Calculated properties

According to r2SCAN+rVV10, Y4BiPdSe3 (space group R3m) has a mass per unit volume of 6.90 g cm⁻³, an energy relative to competing phases of 141 meV/atom, a cohesive energy (E_coh) of 5.19 eV/atom and a total DOS at the Fermi energy of 0.48 per eV per atom. According to r²SCAN, Hf2O (space group Pnnm) has an intrinsic resistivity at 300 K of 26.2 micro-ohm cm. At the r²SCAN level, SrLaC4 (space group I41/amd) shows a net magnetization of 0.00 Bohr magnetons per atom. According to HSE, BeTe (space group F-43m) has a calculated Eg (direct) of 4.48 eV. In experiments on it, the smallest direct gap is 4.1 eV (298 K). According to HSE, HgCd3Te4 (space group P-43m) has a calculated E_gap of 1.12 eV. Experiment gives Cd0.75Hg0.25Te (alloy, F-43m) an optical gap of 1.03 eV (film, electrodeposited, annealed at 300 C, optical absorption). According to r²SCAN, CaGeO3 wollastonite (space group P-1) has a net magnetization of 0.00 Bohr magnetons per atom. According to r²SCAN, Mo8B3 (space group P4) has a formation enthalpy of -0.15 eV/atom. At the r2SCAN+DMFT at 600 K with U = 4 eV and no U on the anions level, Ta2VO6 (space group P42/mnm) (u: 4.0, double counting: following, bands: r2scan, kelvin: 600, wavelength: 633) shows an Eg from paramagnetic DMFT optics of 1.5 eV, a DMFT reflectance at 633 nm of 20 %, an α_DMFT(λ = 633 nm) of 3.1 per μm, a photon energy at α = 5 × 10⁴ cm⁻¹ for an insulator in DMFT of 2.1 eV and a DMFT solar absorptance of an insulating film 200 nm thick of 35 %.